Computed values

Crystal	Space group	System	Method	Remark	Result
Mg₂Sn₂P₃As	C2, no. 5	Ge dopant on a P site (site 1 of 2), site fraction 1/12	HISS	-	calculated electronic gap between occupied and empty levels 0.819 eV; total spin moment per cell 1 μ_B; max. atomic spin moment ms 0.358 μ_B
Pb4Sn3S7	Imm2	neutral S-on-Pb antisite (site 3 of 4), 28-atom cell	vdW-DF-cx	-	calculated electronic gap between occupied and empty levels 0.000 eV
K2CdSn	Cmcm	Bi substituting for Sn, 1 in 8	r2SCAN+D3(BJ)	-	calculated electronic gap between occupied and empty levels 0.000 eV
CdHg₆Te₇	Cm, no. 8	As dopant on a Te site (site 6 of 7), site fraction 1/21	HSE06	-	calculated electronic gap between occupied and empty levels 0.000 eV
laitakarite (Bi₄Se₃)	-	Ag dopant on a Bi site (6-fold site), 25% Ag substitution	HSE06+D3(BJ)	-	calculated electronic gap between occupied and empty levels 0.000 eV; calculated largest spacing between adjacent energy levels near the Fermi level 0.450 eV
In₂Al₄As₃Sb₃	P3m1, no. 156	neutral Al on the Sb site (site 2 of 3), 48-atom simulation cell	EV93	-	calculated electronic gap between occupied and empty levels 0.000 eV
Cr₂CoGaO₆	R3, no. 146	Ni dopant on a Co site, 14.3% Ni substitution	TASK	doubtful: the moment doesn't fit the electron count, so bands are partly filled on this k-mesh	calculated electronic gap between occupied and empty levels 0.000 eV
Mo₂STe₃	P3m1, no. 156	neutral interstitial O, 36-atom simulation cell	CAM-B3LYP	-	calculated electronic gap between occupied and empty levels 0.000 eV
SrV₄O₁₀	P1̄, no. 2	-	B3PW91	-	calculated electronic gap between occupied and empty levels 2.253 eV; max. atomic spin moment ms 0.912 μ_B
Ga₈P₃As₂Sb₃	P3m1, no. 156	Si dopant on a Ga site (next to 1 P and 3 Sb), site fraction 1/24	PBEsol	-	calculated electronic gap between occupied and empty levels 0.000 eV
Y₅ScN₆	C2/m, no. 12	Hf dopant on an Y site (site 3 of 3), site fraction 1/15	rVV10	-	calculated electronic gap between occupied and empty levels 0.000 eV
Pb₂Sn₂Se₃Te	Pmmm, no. 47	Ga dopant on a Sn site, site fraction 1/8	HSE06	-	calculated electronic gap between occupied and empty levels 0.000 eV
SnGe₃Si₆	Imm2, no. 44	neutral Si vacancy defect (site 6 of 6), 30-atom simulation cell	HSE06	doubtful: a label or description may not fit the structure that was computed	calculated electronic gap between occupied and empty levels 0.000 eV
In₆NP₄As	P3m1, no. 156	Sn dopant on an In site (site 2 of 6), site fraction 1/18	r2SCAN	-	calculated electronic gap between occupied and empty levels 0.000 eV
RuAgF₆	R3̄, no. 148	neutral Ru vacancy defect, 32-atom simulation cell	PBEsol	-	calculated electronic gap between occupied and empty levels 0.000 eV
SnGeSe₂	Cm, no. 8	-	PBEsol	-	calculated electronic gap between occupied and empty levels 0.093 eV
MgSb₄Te₇	P3̄m1, no. 164	Sn dopant on a Sb site (site 2 of 2), site fraction 1/12	HSE06+D3(BJ)	-	calculated electronic gap between occupied and empty levels 0.000 eV
Mg2Zn6S2Te5I	Cm	far pair	PBEsol	-	calculated electronic gap between occupied and empty levels 1.048 eV
WMo₃SSe₇	Pm, no. 6	neutral Mo vacancy defect (site 3 of 3), 24-atom simulation cell	MS0	-	calculated electronic gap between occupied and empty levels 0.000 eV
SnGe₆S₃Te₄	Cm, no. 8	N dopant on a S site (next to 3 Ge), site fraction 1/6	r2SCAN	-	calculated electronic gap between occupied and empty levels 0.000 eV
calcium fluoride (CaF₂)	Pnma, no. 62	Rh dopant on a Ca site, site fraction 1/8	LAK	-	calculated electronic gap between occupied and empty levels 1.892 eV
GaAl₃B₂P₆	C2, no. 5	neutral Al vacancy defect (site 1 of 3), 36-atom simulation cell	LDA	-	calculated electronic gap between occupied and empty levels 0.000 eV
GaAl₂N₂P	P1, no. 1	-	LDA (VWN)	doubtful: the k-points may have missed a band edge, or a crossing of bands	calculated electronic gap between occupied and empty levels 0.061 eV
Ga6AlSb7	Imm2	Zn substituting for Ga (site 2 of 3), 1 in 12	LDA	-	calculated electronic gap between occupied and empty levels 0.000 eV
Lu₃TaO₇	C222₁, no. 20	Ti dopant on a Lu site (7-fold site), site fraction 1/12	r2SCAN+rVV10	-	calculated electronic gap between occupied and empty levels 0.835 eV
tetragonal tungsten trioxide	P4/ncc, no. 130	In dopant on a W site, 25% In substitution	HSE06	-	calculated electronic gap between occupied and empty levels 0.000 eV
In₄P₂AsSb	Cm, no. 8	Ge dopant on an As site (site 2 of 2), site fraction 1/6	LDA	-	calculated electronic gap between occupied and empty levels 0.000 eV
Ga₄NPAs₂	Amm2, no. 38	neutral Ga vacancy defect (next to 2 N), 32-atom simulation cell	HSE06	-	calculated electronic gap between occupied and empty levels 0.000 eV
monoclinic sodium hydroxide	-	neutral H vacancy defect, 24-atom simulation cell	PBEsol0	-	calculated electronic gap between occupied and empty levels 3.589 eV; total spin moment per cell 1 μ_B; max. atomic spin moment ms 0.733 μ_B
Sn4Ge3Si3	Cm	neutral Sn vacancy (next to 4 Ge), 30-atom cell	TM	-	calculated electronic gap between occupied and empty levels 0.000 eV
monoclinic gallium oxide	-	P dopant on a Ga site (6-fold site), site fraction 1/16	HSE12	-	calculated electronic gap between occupied and empty levels 2.658 eV
SnGeSi8	P1	neutral Si interstitial, 30-atom cell	PBEsol	-	calculated electronic gap between occupied and empty levels 0.000 eV